Calculated properties

According to ωB97M-V/SMD//B3LYP-D4 with 12 explicit outer waters and a learned potential's vibrations, the aqueous conversion of [Sr(C3H2O4)(H2O)7] (dodecahedral, singlet, ligand bound by 1 carboxyl O) to [Sr(C3H2O4)(H2O)6] (square antiprismatic, singlet, ligand bound by 2 carboxyl O) (balanced by liquid water; ligand, in any protonation state: malonate) (remark: not checked against measurements; unsure by about 10 kJ/mol) has a ΔG° at 25 °C of 12.0 kJ mol⁻¹.
According to ωB97M-V/SMD//B3LYP-D4 with no outer waters, the aqueous conversion of [Sr(HSO4)(H2O)7]⁺ (square antiprismatic, singlet, ligand bound by 1 sulfuryl O, protonated at sulfuryl O) to [Sr(HSO4)(H2O)6]⁺ (dodecahedral, singlet, ligand bound by 2 sulfuryl O, protonated at sulfuryl O) (balanced by liquid water; ligand, in any protonation state: sulfate) (remark: not checked against measurements) has a ΔG° at 25 °C of 1.9 kJ mol⁻¹.
According to LC-ωPBE-D3(BJ)/SMD//B3LYP-D4 with no outer waters, the aqueous conversion of [Fe(C3H4N2)2(OH)(H2O)3]²⁺ (octahedral, sextet, ligand bound by 2 ring N, protonated at ring N ×2) to [Fe(C3H4N2)2(OH)(H2O)2]²⁺ (trigonal bipyramidal, sextet, ligand bound by 2 ring N, protonated at ring N ×2) (balanced by liquid water; ligand, in any protonation state: imidazole) (remark: not checked against measurements) has a ΔG° at 25 °C of 9.8 kJ mol⁻¹.
At the ωB97M-V/SMD//B3LYP-D4 with no outer waters level, the aqueous conversion of [Sb(H3SiO4)(OH)2] (trigonal pyramidal, singlet, ligand bound by 1 O, protonated at O ×3) to [Sb(H3SiO4)(OH)2(H2O)] (seesaw, singlet, ligand bound by 1 O, protonated at O ×3) (balanced by liquid water; ligand, in any protonation state: silicate) (remark: not checked against measurements) shows a ΔG° at 25 °C of 9.9 kJ mol⁻¹.
According to r²SCAN-D4/SMD//B3LYP-D4 with no outer waters, the aqueous conversion of [Ce(HPO4)(H2PO4)(H2O)4] (distorted pentagonal bipyramidal, doublet, ligand bound by 3 phosphoryl O, protonated at phosphoryl O ×3) to [Ce(HPO4)(H2PO4)(H2O)7] (tricapped trigonal prismatic, doublet, ligand bound by 2 phosphoryl O, protonated at phosphoryl O ×3) (balanced by liquid water; ligand, in any protonation state: phosphate) (remark: not checked against measurements; Ce's f orbital was held fixed, which can move it by several kJ/mol) has a ΔG° at 25 °C of 10.6 kJ mol⁻¹.
At the PBE0-D3(BJ)/SMD//B3LYP-D4 with no outer waters level, the aqueous conversion of [Zr(C6H4NO2)(OH)3(H2O)] (distorted octahedral, singlet, ligand bound by 1 carboxyl O and 1 ring N) to [Zr(C6H4NO2)(OH)3(H2O)2] (octahedral, singlet, ligand bound by 1 carboxyl O) (balanced by liquid water; ligand, in any protonation state: picolinate) (remark: not checked against measurements) shows a ΔG° at 25 °C of 27.8 kJ mol⁻¹.
At the PBE0-D3(BJ)/SMD//B3LYP-D4 with no outer waters level, the aqueous conversion of [Fe(C2H5O7P2)(H2O)4]⁻ (octahedral, quintet, ligand bound by 2 phosphoryl O, protonated at alcohol O and phosphoryl O) to [Fe(C2H5O7P2)(H2O)3]⁻ (trigonal bipyramidal, quintet, ligand bound by 2 phosphoryl O, protonated at alcohol O and phosphoryl O) (balanced by liquid water; ligand, in any protonation state: 1-hydroxyethane-1,1-diphosphonate) (remark: not checked against measurements) shows a ΔG° at 25 °C of 14.5 kJ mol⁻¹.
At the PBE0-D3(BJ)/SMD//B3LYP-D4 with no outer waters level, the aqueous conversion of [Ca(C6H4O2)(OH)(H2O)5]⁻ (distorted dodecahedral, singlet, ligand bound by 2 phenolic O) to [Ca(C6H4O2)(OH)(H2O)4]⁻ (capped trigonal prismatic, singlet, ligand bound by 2 phenolic O) (balanced by liquid water; ligand, in any protonation state: catecholate) (remark: not checked against measurements) shows a ΔG° at 25 °C of 0.3 kJ mol⁻¹.
At the ωB97M-V/SMD//B3LYP-D4 with no outer waters level, the aqueous conversion of [Ti(C3H5O3)(OH)(H2O)3]²⁺ (distorted octahedral, singlet, ligand bound by 1 alcohol O and 1 carboxyl O, protonated at carboxyl O) to [Ti(C3H5O3)(OH)(H2O)4]²⁺ (octahedral, singlet, ligand bound by 1 alcohol O, protonated at carboxyl O) (balanced by liquid water; ligand, in any protonation state: L-lactate) (remark: not checked against measurements) shows a ΔG° at 25 °C of 8.6 kJ mol⁻¹.
At the PBE0-D3(BJ)/SMD//B3LYP-D4 with no outer waters level, the aqueous conversion of [In(C4H4O6)(OH)(H2O)4] (octahedral, singlet, ligand bound by 1 carboxyl O, protonated at alcohol O ×2) to [In(C4H4O6)(OH)(H2O)3] (octahedral, singlet, ligand bound by 1 alcohol OH and 1 carboxyl O, protonated at alcohol O and coordinated alcohol O) (balanced by liquid water; ligand, in any protonation state: L-tartrate) (remark: not checked against measurements) shows a ΔG° at 25 °C of 5.5 kJ mol⁻¹.
According to LC-ωPBE-D3(BJ)/SMD//B3LYP-D4 with no outer waters, the aqueous conversion of [Ga(C10H13N2O8)(H2O)] (octahedral, singlet, ligand bound by 2 amine N and 3 carboxyl O, protonated at carboxyl O) to [Ga(C10H13N2O8)] (octahedral, singlet, ligand bound by 2 amine N and 4 carboxyl O, protonated at carboxyl O) (balanced by liquid water; ligand, in any protonation state: ethylenediaminetetraacetate) (remark: not checked against measurements) has a ΔG° at 25 °C of -5.1 kJ mol⁻¹.
According to ωB97M-V/SMD//B3LYP-D4 with 12 explicit outer waters and a learned potential's vibrations, the aqueous conversion of [Ta(C5H8NO4)(OH)4(H2O)] (octahedral, singlet, ligand bound by 1 carboxyl O, protonated at amine N) to [Ta(C5H8NO4)(OH)4] (octahedral, singlet, ligand bound by 2 carboxyl O, protonated at amine N) (balanced by liquid water; ligand, in any protonation state: L-glutamate) (remark: not checked against measurements; unsure by about 10 kJ/mol) has a ΔG° at 25 °C of 10.0 kJ mol⁻¹.
According to r²SCAN-D4/SMD//B3LYP-D4 with no outer waters, the aqueous conversion of [Bi(C3H4N2)2(H2O)6]³⁺ (distorted dodecahedral, singlet, ligand bound by 2 ring N, protonated at ring N ×2) to [Bi(C3H4N2)2(H2O)5]³⁺ (pentagonal bipyramidal, singlet, ligand bound by 2 ring N, protonated at ring N ×2) (balanced by liquid water; ligand, in any protonation state: pyrazole) (remark: not checked against measurements) has a ΔG° at 25 °C of -4.5 kJ mol⁻¹.
At the LC-ωPBE-D3(BJ)/SMD//B3LYP-D4 with no outer waters level, the aqueous conversion of C4H5O5⁻ (singlet, protonated at alcohol O and carboxyl O) to C4H5O5⁻ (singlet, closed by a hydrogen bond from an acidic OH to another of its oxygens, protonated at alcohol O and carboxyl O) (ligand, in any protonation state: L-malate) (remark: not checked against measurements) shows a ΔG° at 25 °C of -16.8 kJ mol⁻¹.
According to LC-ωPBE-D3(BJ)/SMD//B3LYP-D4 with no outer waters, the aqueous conversion of [Pd(SO4)2(H2O)2]²⁻ (square planar, singlet, ligand bound by 2 sulfuryl O) to [Pd(SO4)2(H2O)]²⁻ (square planar, singlet, ligand bound by 3 sulfuryl O) (balanced by liquid water; ligand, in any protonation state: sulfate) (remark: not checked against measurements) has a ΔG° at 25 °C of -2.8 kJ mol⁻¹.
According to r²SCAN-D4/SMD//B3LYP-D4 with no outer waters, the aqueous conversion of [Ti(C6H6O7)(OH)(H2O)2]⁺ (distorted octahedral, singlet, ligand bound by 1 alcohol O and 2 carboxyl O, protonated at carboxyl O ×2) to [Ti(C6H7O7)(OH)2(H2O)2]⁺ (octahedral, singlet, ligand bound by 1 alcohol OH and 1 carboxyl O, protonated at carboxyl O ×2 and coordinated alcohol O) (balanced by liquid water; ligand, in any protonation state: citrate) (remark: not checked against measurements) has a ΔG° at 25 °C of 16.5 kJ mol⁻¹.
At the ωB97M-V/SMD//B3LYP-D4 with no outer waters level, the aqueous conversion of [MoO(C2H3O2)(OH)2(H2O)2] (distorted octahedral, doublet, ligand bound by 1 carboxyl O) to [MoO(C2H3O2)(OH)2(H2O)] (square pyramidal, doublet, ligand bound by 1 carboxyl O) (balanced by liquid water; ligand, in any protonation state: acetate) (remark: not checked against measurements) shows a ΔG° at 25 °C of -7.0 kJ mol⁻¹.
At the r²SCAN-D4/SMD//B3LYP-D4 with no outer waters level, the aqueous conversion of [Ru(C2O4)3]³⁻ (octahedral, doublet, ligand bound by 6 carboxyl O) to [Ru(C2O4)3(H2O)]³⁻ (octahedral, doublet, ligand bound by 5 carboxyl O) (balanced by liquid water; ligand, in any protonation state: oxalate) (remark: not checked against measurements) shows a ΔG° at 25 °C of 32.6 kJ mol⁻¹.
At the LC-ωPBE-D3(BJ)/SMD//B3LYP-D4 with no outer waters level, the aqueous conversion of [Hf(C9H6NO)(OH)5]²⁻ (pentagonal bipyramidal, singlet, ligand bound by 1 phenolic O and 1 ring N) to [Hf(C9H6NO)(OH)5]²⁻ (octahedral, singlet, ligand bound by 1 phenolic O) (ligand, in any protonation state: 8-hydroxyquinolinate) (remark: not checked against measurements) shows a ΔG° at 25 °C of -4.7 kJ mol⁻¹.
According to ωB97M-V/SMD//B3LYP-D4 with no outer waters, the aqueous conversion of [Mg(C6H6O7)(H2O)3] (octahedral, singlet, ligand bound by 1 alcohol OH and 2 carboxyl O, protonated at carboxyl O and coordinated alcohol O) to [Mg(C6H6O7)(H2O)5] (octahedral, singlet, ligand bound by 1 carboxyl O, protonated at alcohol O and carboxyl O) (balanced by liquid water; ligand, in any protonation state: citrate) (remark: not checked against measurements) has a ΔG° at 25 °C of 31.1 kJ mol⁻¹.
According to r²SCAN-D4/SMD//B3LYP-D4 with no outer waters, the aqueous conversion of [LaCl2(OH)(H2O)4] (distorted pentagonal bipyramidal, singlet) to [LaCl2(OH)(H2O)5] (dodecahedral, singlet) (balanced by liquid water) (remark: not checked against measurements) has a ΔG° at 25 °C of 2.5 kJ mol⁻¹.
At the r²SCAN-D4/SMD//B3LYP-D4 with no outer waters level, the aqueous conversion of [Ag(C2O4)2]³⁻ (roughly T-shaped, singlet, ligand bound by 3 carboxyl O) to [Ag(C2O4)2]³⁻ (tetrahedral, singlet, ligand bound by 4 carboxyl O) (ligand, in any protonation state: oxalate) (remark: not checked against measurements) shows a ΔG° at 25 °C of 3.2 kJ mol⁻¹.
At the ωB97M-V/SMD//B3LYP-D4 with 12 explicit outer waters and a learned potential's vibrations level, the aqueous conversion of [Ti(C10H14N2O8)(H2O)2]²⁺ (square antiprismatic, singlet, ligand bound by 2 amine N and 4 carboxyl O, protonated at carboxyl O ×2) to [Ti(C10H14N2O8)(H2O)]²⁺ (capped trigonal prismatic, singlet, ligand bound by 2 amine N and 4 carboxyl O, protonated at carboxyl O ×2) (balanced by liquid water; ligand, in any protonation state: ethylenediaminetetraacetate) (remark: not checked against measurements; unsure by about 10 kJ/mol; a species often fell apart among outer waters) shows a ΔG° at 25 °C of 16.0 kJ mol⁻¹.
At the r²SCAN-D4/SMD//B3LYP-D4 with no outer waters level, the aqueous conversion of [Au(SO4)2(H2O)2]⁻ (square planar, singlet, ligand bound by 2 sulfuryl O) to [Au(HSO4)(SO4)(OH)]⁻ (square planar, singlet, ligand bound by 3 sulfuryl O, protonated at sulfuryl O) (balanced by liquid water; ligand, in any protonation state: sulfate) (remark: not checked against measurements) shows a ΔG° at 25 °C of 6.6 kJ mol⁻¹.
At the ωB97M-V/SMD//B3LYP-D4 with no outer waters level, the aqueous conversion of [Fe(H3SiO4)(OH)(H2O)4] (octahedral, quintet, ligand bound by 1 O, protonated at O ×3) to [Fe(H3SiO4)(OH)(H2O)3] (square pyramidal, quintet, ligand bound by 1 O, protonated at O ×3) (balanced by liquid water; ligand, in any protonation state: silicate) (remark: not checked against measurements) shows a ΔG° at 25 °C of -7.9 kJ mol⁻¹.
According to r²SCAN-D4/SMD//B3LYP-D4 with no outer waters, the aqueous conversion of [Ca(C2H7O7P2)(H2O)5]⁺ (distorted pentagonal bipyramidal, singlet, ligand bound by 2 phosphoryl O, protonated at alcohol O and phosphoryl O ×3) to [Ca(C2H7O7P2)(H2O)6]⁺ (capped trigonal prismatic, singlet, ligand bound by 1 phosphoryl O, protonated at alcohol O and phosphoryl O ×3) (balanced by liquid water; ligand, in any protonation state: 1-hydroxyethane-1,1-diphosphonate) (remark: not checked against measurements) has a ΔG° at 25 °C of 8.5 kJ mol⁻¹.
According to LC-ωPBE-D3(BJ)/SMD//B3LYP-D4 with no outer waters, the aqueous conversion of [Ta(C6H5O3)(OH)4] (distorted octahedral, singlet, ligand bound by 1 carbonyl O and 1 phenolic O) to [Ta(C6H5O3)(OH)4(H2O)] (octahedral, singlet, ligand bound by 1 phenolic O) (balanced by liquid water; ligand, in any protonation state: maltolate) (remark: not checked against measurements) has a ΔG° at 25 °C of 26.3 kJ mol⁻¹.
According to ωB97M-V/SMD//B3LYP-D4 with no outer waters, the aqueous conversion of [Bi(HSO4)(H2O)7]²⁺ (dodecahedral, singlet, ligand bound by 1 sulfuryl O, protonated at sulfuryl O) to [Bi(HSO4)(H2O)6]²⁺ (square antiprismatic, singlet, ligand bound by 2 sulfuryl O, protonated at sulfuryl O) (balanced by liquid water; ligand, in any protonation state: sulfate) (remark: not checked against measurements) has a ΔG° at 25 °C of 6.1 kJ mol⁻¹.
According to r²SCAN-D4/SMD//B3LYP-D4 with no outer waters, the aqueous conversion of [Ce(C2H3O3)(H2O)7]²⁺ (dodecahedral, doublet, ligand bound by 1 carboxyl O, protonated at alcohol O) to [Ce(C2H3O3)(H2O)6]²⁺ (dodecahedral, doublet, ligand bound by 1 alcohol OH and 1 carboxyl O, protonated at coordinated alcohol O) (balanced by liquid water; ligand, in any protonation state: glycolate) (remark: not checked against measurements; Ce's f orbital was held fixed, which can move it by several kJ/mol) has a ΔG° at 25 °C of -0.9 kJ mol⁻¹.
According to PBE0-D3(BJ)/SMD//B3LYP-D4 with no outer waters, the aqueous conversion of [Ga(C5H10NO2S)(H2O)4]²⁺ (octahedral, singlet, ligand bound by 1 amine N and 1 carboxyl O) to [Ga(C5H10NO2S)(H2O)3]²⁺ (octahedral, singlet, ligand bound by 1 amine N, 1 carboxyl O and 1 thioether S) (balanced by liquid water; ligand, in any protonation state: L-methioninate) (remark: not checked against measurements) has a ΔG° at 25 °C of -0.4 kJ mol⁻¹.
At the LC-ωPBE-D3(BJ)/SMD//B3LYP-D4 with no outer waters level, the aqueous conversion of [Zr(C2H3O2)2(OH)3]⁻ (distorted pentagonal bipyramidal, singlet, ligand bound by 4 carboxyl O) to [Zr(C2H3O2)2(OH)3(H2O)]⁻ (octahedral, singlet, ligand bound by 2 carboxyl O) (balanced by liquid water; ligand, in any protonation state: acetate) (remark: not checked against measurements) shows a ΔG° at 25 °C of 2.1 kJ mol⁻¹.
According to LC-ωPBE-D3(BJ)/SMD//B3LYP-D4 with no outer waters, the aqueous conversion of [Hf(C5H7NO4)(OH)2(H2O)2] (distorted pentagonal bipyramidal, singlet, ligand bound by 1 amine N and 2 carboxyl O) to [Hf(C5H8NO4)(OH)3(H2O)] (octahedral, singlet, ligand bound by 2 carboxyl O, protonated at amine N) (balanced by liquid water; ligand, in any protonation state: L-glutamate) (remark: not checked against measurements) has a ΔG° at 25 °C of 4.0 kJ mol⁻¹.